DFT results

According to r²SCAN+rVV10, Sn4SiSe6 [Cc] has a ΔE_f of -0.4 eV/atom.
According to r2SCAN, Ta4ZnSiC2 [P-6m2] has an absorption cross section per particle volume (C_abs/V) for a small sphere immersed in water, 400 to 700 nm of 14 μm²/μm³ and an absorption cross section per particle volume (C_abs/V) for a small sphere immersed in water, 700 to 1350 nm of 4.5 μm²/μm³.
At the r2SCAN level, Pt2PdGa [Fmmm] shows a ΔE_f of -0.5 eV/atom.
At the r2SCAN level, BCaNNi [#129] shows a ΔE_f of -1.0 eV/atom.